{"formula": "monoclinic TaTi2BiNa2O3F12", "sg": "Cc", "xc": "r2SCANh", "static dielectric constant": 18.1}